Calculated properties

ωB97M-V//ωB97X-D3(BJ) gives gaseous TaHF4 (name: tetrafluorohydridotantalum) a H 1s share of the orbital emptied by vertical ionization of 47 %, a F 2p share of the orbital emptied by vertical ionization of 21 %, a Ta 5d share of the orbital emptied by vertical ionization of 19 %, a Ta 6s share of the orbital emptied by vertical ionization of 8 % and a root-mean-square radius of the orbital emptied by vertical ionization of 1.5 Å. ωB97M-V//ωB97X-D3(BJ) predicts that gaseous CoH2 (name: cobalt dihydride) (remark: lacks the spin-orbit correction) has a H 1s share of the orbital emptied by vertical ionization of 96 % and a root-mean-square radius of the orbital emptied by vertical ionization of 1.8 Å. ωB97M-V//ωB97X-D3(BJ) gives gaseous AlH3(NH3) (name: amminetrihydridoaluminium) a H 1s share of the orbital emptied by vertical ionization of 71 %, a Al 3p share of the orbital emptied by vertical ionization of 26 % and a root-mean-square radius of the orbital emptied by vertical ionization of 1.7 Å. ωB97M-V//ωB97X-D3(BJ) gives gaseous PdH2 (name: palladium dihydride) (remark: a species has a lower, rearranged form) a H 1s share of the orbital emptied by vertical ionization of 58 %, a Pd 4d share of the orbital emptied by vertical ionization of 38 % and a root-mean-square radius of the orbital emptied by vertical ionization of 1.6 Å.